DFT results

We ran B3LYP-D4/C-PCM with no outer waters on [Zr(C7H5O3)(OH)3(H2O)2] (solvent: water) (distorted octahedral, singlet, ligand bound by 1 carboxyl O, protonated at phenolic O; ligand, in any protonation state: salicylate) and found that its harmonic frequency of the highest-energy normal mode is 3845 cm⁻¹.

We ran B3LYP-D4/C-PCM with no outer waters on aqueous [Cd(C6H5O7)(OH)(H2O)]²⁻ (roughly trigonal bipyramidal, singlet, ligand bound by 1 alcohol OH and 2 carboxyl O, protonated at coordinated alcohol O; ligand, in any protonation state: citrate) and found that its harmonic frequency of the highest-energy normal mode is 3815 cm⁻¹.

We ran B3LYP-D4/C-PCM with no outer waters on [Sr(C3H3O4)(H2O)6]⁺ in aqueous solution (dodecahedral, singlet, ligand bound by 2 carboxyl O, protonated at carboxyl O; ligand, in any protonation state: malonate) and found that its harmonic frequency of the highest-energy normal mode is 3850 cm⁻¹.

When [Zn(C6H12NO4)(H2O)2]⁺ in aqueous solution (distorted octahedral, singlet, ligand bound by 2 alcohol OH, 1 amine N and 1 carboxyl O, protonated at coordinated alcohol O ×2; ligand, in any protonation state: bicinate) is calculated with B3LYP-D4/C-PCM with no outer waters, the harmonic frequency of the highest-energy normal mode is 3828 cm⁻¹.